Computed values

Calculations on a vacancy on the P sublattice (V_P) in BaSi7P10 in #1 (Wyckoff site 1a, (x, y, z) = (0.54, 0.17, 0.91), atomic chemical potentials minimizing the defect formation energy) with r2SCAN with HSE06 band edges yield a formation energy at the VBM for charge state +1 of 0.51 eV, a formation energy at the VBM for charge state 0 of 1.25 eV and a formation energy at the VBM for charge state -1 of 2.39 eV.

Calculations on the (110) surface of Fe5Ni3 in #65 (outermost layer 2 Fe, subsurface Ni and, on the other side, outermost layer Ni, subsurface Fe) with r2SCAN meta-GGA yield a surface energy averaged over both terminations of 2.48 J m⁻² and an average tensile surface stress (τ11 + τ22)/2 of 1.6 N/m.

With HSE06 hybrid DFT, we obtain for Cd on Ga's site next to Te on P's site in zinc-blende GaP in F-43m an association energy (> 0 is attractive) for Fermi level at the valence band maximum of 0.49 eV, an association energy (> 0 is attractive) for Fermi level in the middle of the gap of 0.49 eV, an association energy (> 0 is attractive) for Fermi level at the conduction band minimum of 0.49 eV and an association energy (> 0 is attractive) for neutral pair from neutral constituents of 2.73 eV.

Calculations on the (130) surface of Sc3CuO in Cmcm (ending in Cu over Sc) with r2SCAN meta-GGA yield a vacuum work function of 3.29 eV.

With r2SCAN+rVV10 with HSE06 band edges, we obtain for Cd-site In (In_Cd) in Cu2CdGeTe3S in #8 a (+/0) CTL above the VBM of 0.74 eV and a (+/0) CTL below the CBM of 0.02 eV.

With r2SCAN meta-GGA, we obtain for a neutral Cu vacancy in CaCuP2O7 in P21/c (Cu-rich) a ΔEf without atomic relaxation of 5.28 eV.

Calculations on the (001) surface of Sr2CuFeO3S in #129 (outermost layer a half layer of Cu, subsurface S) with r2SCAN meta-GGA yield a surface energy σ of 0.92 J m⁻².

Calculations on a chemically disordered alloy of BaxSr1−xO (x = 0.631) in #225 with r2SCAN meta-GGA yield a V/N of 19.8 Å3/atom.

With r2SCAN meta-GGA, we obtain for a chemically disordered alloy of Co1−xCux (x = 0.254) in #225 a V/N of 11.0 Å3/atom.

Calculations on Ga-site Sn complexed with Ga-site Ge (Sn_Ga–Ge_Ga) in beta-Ga2O3 with HSE06 hybrid DFT (remark: at or just beyond a band edge in HSE06) yield a (2+/0) CTL above the VBM of 4.30 eV and a (2+/0) CTL below the CBM of -0.11 eV.

Calculations on the (101) surface of Sr2Cu2ZnO2S2 in #139 (outermost layer ZnO, subsurface S, from the bulk band edges) with r2SCAN meta-GGA yield an IP of 4.36 eV.

Calculations on the (010) surface of Sr2Cu2O5 in Pbam (ending in half a plane of O over O and Cu) with r2SCAN meta-GGA yield a vacuum work function of 5.94 eV.